Calculated properties

DFT-HSE06 run on α-quartz SiO2 (space group P3_221, no. 154), vacancy–sulfur defect pair (VSi–SO), charge -1, spin 1/2, about C1 symmetry, nucleus: Si with 4 O at 1.58 to 1.65 Å, 3.23 Å from the atom with the most spin (remark: this charge is never the stable one; the isotropic part lacks core polarization) finished: principal ²⁹Si hyperfine value (smallest in size) = 3.18 MHz, principal ²⁹Si hyperfine value (middle in size) = 4.23 MHz, principal ²⁹Si hyperfine value (largest in size) = -4.65 MHz
DFT-HSE06 run on β-Si3N4, rhodium at an interstitial site (Rh(i)), charge -2, spin 1/2, about C3h symmetry, nucleus: Si with 4 N at 1.77 to 1.85 Å and 1 Rh at 2.47 Å, 2.47 Å from the atom with the most spin, mean of 3 alike (remark: this charge is never the stable one; the isotropic part lacks core polarization) finished: principal ²⁹Si hyperfine value (smallest in size) = -29.0 MHz, principal ²⁹Si hyperfine value (middle in size) = -29.2 MHz, principal ²⁹Si hyperfine value (largest in size) = -50.2 MHz
DFT-HSE06 run on diamond cubic Si (space group Fd-3m, no. 227), tin–platinum defect pair (SnSi–PtSi), charge +1, spin 1/2, about Cs symmetry, nucleus: Si with 4 Si at 2.35 to 2.36 Å, 3.77 Å from the atom with the most spin (remark: the isotropic part lacks core polarization) finished: principal ²⁹Si hyperfine value (smallest in size) = -7.38 MHz, principal ²⁹Si hyperfine value (middle in size) = -7.62 MHz, principal ²⁹Si hyperfine value (largest in size) = -16.0 MHz
DFT-HSE06 run on 4H-SiC, substitutional vanadium impurity at the silicon site complexed with a substitutional phosphorus impurity at the carbon site, 4H polytype, charge 0, spin 1, on the quasi-cubic site of C and the quasi-cubic site of Si, about C3v symmetry, nucleus: Si with 4 C at 1.84 to 1.90 Å, 3.17 Å from the atom with the most spin, mean of 6 alike (remark: the isotropic part lacks core polarization) finished: principal ²⁹Si hyperfine value (smallest in size) = -5.44 MHz, principal ²⁹Si hyperfine value (middle in size) = -5.94 MHz, principal ²⁹Si hyperfine value (largest in size) = -7.43 MHz